Computed values

corundum (Al2O3), pair made of a substitutional C impurity at the O site and a substitutional Zn impurity at the Al site, lowest-energy configuration for each charge state; DFT (r2SCAN) (remark: not checked against measurements); lowest principal value of the elastic dipole (positive if it expands the crystal) (charge +1, Fermi level at the valence band top): 5.4 eV; middle principal value of the elastic dipole (positive if it expands the crystal) (charge +1, Fermi level at the valence band top): 14.0 eV; highest principal value of the elastic dipole (positive if it expands the crystal) (charge +1, Fermi level at the valence band top): 23.6 eV
monoclinic HfO2 (P21/c), C on O's site next to La on Hf's site, in its lowest form at each charge; DD-r2SCAN (remark: the supercell may bias an open shell's anisotropy; not checked against measurements); lowest principal value of the elastic dipole (positive if it expands the crystal) (charge -2, Fermi level at the valence band top): 22.8 eV; middle principal value of the elastic dipole (positive if it expands the crystal) (charge -2, Fermi level at the valence band top): 29.0 eV; highest principal value of the elastic dipole (positive if it expands the crystal) (charge -2, Fermi level at the valence band top): 37.1 eV
β-Ga2O3 (C2/m), Fe on Ga's site next to Sn on Ga's site, in its lowest form at each charge; DD-r2SCAN (remark: the supercell may bias an open shell's anisotropy; not checked against measurements); lowest principal value of the elastic dipole (positive if it expands the crystal) (charge +1, Fermi level at the valence band top): 8.7 eV; middle principal value of the elastic dipole (positive if it expands the crystal) (charge +1, Fermi level at the valence band top): 10.7 eV; highest principal value of the elastic dipole (positive if it expands the crystal) (charge +1, Fermi level at the valence band top): 10.9 eV
rutile GeO2, Pt in an interstitial position, at the energy minimum of the migration path; DFT (r2SCAN) (remark: not checked against measurements); lowest principal value of the elastic dipole (positive if it expands the crystal) (charge +2, Fermi level at the valence band top): 32.6 eV; middle principal value of the elastic dipole (positive if it expands the crystal) (charge +2, Fermi level at the valence band top): 36.3 eV; highest principal value of the elastic dipole (positive if it expands the crystal) (charge +2, Fermi level at the valence band top): 47.0 eV